r2SCAN+rVV10 run on SrS(100)/NbRuSb(100) junction finished: ideal work of separation (W_sep) = 1.40 J m⁻², shortest distance across the interface = 2.64 Å, interfacial dipole = -1.89 eV
r2SCAN+rVV10 run on HfN(100)/K2O(111) junction finished: shortest distance across the interface = 3.03 Å, interfacial dipole = 0.839 eV
HSE06 run on ordered Ba3Sb0.5P1.5 (space group P21/m, #11) finished: HSE06 Fermi surface complexity factor for electrons = 1.1, HSE06 electron effective mass along the lightest direction = 0.32 m_e, HSE06 electron effective mass along the heaviest direction = 1.07 m_e, minimum same-k energy spacing from the lowest conduction band to the next near the conduction band minimum in HSE06 = 0.12 eV, assured Nv*K* for electrons (HSE06) = 1.1, assured electron DOS mass mde calculated with the HSE06 hybrid functional = 0.58 m_e
r2SCAN+rVV10 run on TaB2(10-11)/NiSb2(010) junction finished: ideal work of separation (W_sep) = 1.32 J m⁻², shortest distance across the interface = 2.29 Å, work function of TaB2 minus that of NiSb2 = -0.167 eV
a dielectric-dependent hybrid + spin-orbit coupling run on β-Al0.5In0.25Ga1.25O3/β-Al0.5In0.5GaO3 on β-Al0.5In0.25Ga1.25O3(001) (remark: this method failed a lab check: barrier for holes) finished: barrier height for holes going from β-Al0.5In0.25Ga1.25O3 to β-Al0.5In0.5GaO3 = -0.105 eV
r2SCAN+rVV10 with HSE06 band edges run on Rb2CaH4(001) on a hexagonal MoS2(0001) substrate finished: barrier height for holes going from Rb2CaH4 to MoS2 = 0.131 eV, barrier height for electrons going from MoS2 to Rb2CaH4 = 3.11 eV
HSE06 + spin-orbit coupling run on AlGaN (Al fraction 0.75)/AlN heterostructure, pseudomorphic on AlN(10−10) (remark: this method failed a lab check: barrier for holes) finished: barrier height for holes going from Al0.75Ga0.25N to AlN = 0.251 eV
r2SCAN+rVV10 with HSE06 band edges run on Pbca ZnSb(001) on Cmc21 K2S3(110) finished: barrier height for holes going from ZnSb to K2S3 = 1.41 eV
r2SCAN+rVV10 with HSE06 band edges run on Cmcm LaRh(010) on F-43m HoAuSn(110) (remark: this method failed a lab check: a barrier's change between two metals on one substrate; 4f levels left out) finished: electron barrier height = 0.119 eV, hole barrier height = -0.0785 eV
r2SCAN run on B2 CaCd finished: cell volume per atom = 27.8 A^3/atom
r2SCAN+rVV10 run on P42/mnm MgF2(100) on P4/nmm LaOF(001) finished: ideal work of separation (W_sep) = 1.34 J m⁻², shortest distance across the interface = 1.91 Å, interfacial dipole = 0.951 eV
r2SCAN+rVV10 with HSE06 band edges run on 1L-SnS/1L-WSi2N4 finished: barrier height for electrons going from WSi2N4 to SnS = 0.0974 eV
r2SCAN+rVV10 run on LaPb3(100)/cubic TaN(100) junction finished: ideal work of separation (W_sep) = 1.53 J m⁻², shortest distance across the interface = 2.59 Å, work function of LaPb3 minus that of TaN = 0.106 eV
r2SCAN+rVV10 with HSE06 band edges run on 1L-CH/1L-BiITe (remark: this method failed a lab check: barrier for holes) finished: barrier height for holes going from BiITe to CH = -0.379 eV
r2SCAN+rVV10 with HSE06 band edges run on Sb(0001) on ZrO2(001) (baddeleyite structure) finished: electron barrier height = 1.53 eV
r2SCAN+rVV10 run on CuTe(001)/GaP(100) junction, coincidence cell 3 finished: shortest distance across the interface = 3.24 Å, interfacial dipole = -0.465 eV